Simulation summary

Compound  Symmetry  Case  Functional  CBM depth below vacuum [eV]
Ga5P2Sb3  Imm2  (100) surface, 4.1 Å film  r²SCAN  3.72